Calculated properties

crystal; case; functional; remark; result
clean Pt(111); "tetrakis(dimethylamido)hafnium adsorbed on a full inhibitor layer of trimethoxy(propyl)silane (bound by Si(nPr)(OMe)3 → SiC6H15O3* + ½ H2; 1.8 per nm²), simulation cell cross-section 1.67 nm²"; r²SCAN+rVV10; -; "shortest Hf–O distance between the molecule and an inhibitor (Hf in the molecule, O in the inhibitor) 2.37 Å; shortest hydrogen–platinum distance, from the molecule to the surface 1.71 Å; elevation of the precursor's Hf above the highest non-hydrogen atom of the undisturbed layer 0.1 Å; adsorbate net charge from Bader analysis 0.50 e"
clean Ru(0001); "HfCl4 adsorbed on a full inhibitor layer of methanesulfonic acid (bound by MeSO3H → CH3SO3* + ½ H2; 5.7 per nm²), simulation cell cross-section 1.57 nm²"; r²SCAN+rVV10; -; "shortest Hf–O distance between the molecule and an inhibitor (Hf in the molecule, O in the inhibitor) 2.03 Å; elevation of the precursor's Hf above the highest non-hydrogen atom of the undisturbed layer 2.3 Å; adsorbate net charge from Bader analysis -0.17 e"
a-Si₃N₄ slab terminated by NH₂ (4.3 nm⁻²) and NH (4.3 nm⁻²); "HfCl4 adsorbed on a full inhibitor layer of HCOOH (bound by HCOOH + NH2* → CHO2* + NH3; 4.3 per nm²), less one molecule per cell,, simulation cell cross-section 1.16 nm²"; r²SCAN+rVV10; "one patch of a glass that a learned potential made; the slab has a lower form"; "shortest Hf–O distance between the molecule and an inhibitor (Hf in the molecule, O in the inhibitor) 2.24 Å; elevation of the precursor's Hf above the highest non-hydrogen atom of the undisturbed layer 1.2 Å; adsorbate net charge from Bader analysis -0.06 e"
amorphous HfO₂ film surface with an areal OH density of 6.7/nm²; "HfCl4 adsorbed on a full inhibitor layer of HCOOH (bound by HCOOH + OH* → CHO2* + H2O; 6.7 per nm²), less one molecule per cell,, simulation cell cross-section 1.19 nm²"; r²SCAN+rVV10; one patch of a glass that a learned potential made; "shortest Hf–O distance between the molecule and an inhibitor (Hf in the molecule, O in the inhibitor) 2.17 Å; elevation of the precursor's Hf above the highest non-hydrogen atom of the undisturbed layer 2.1 Å; adsorbate net charge from Bader analysis -0.05 e"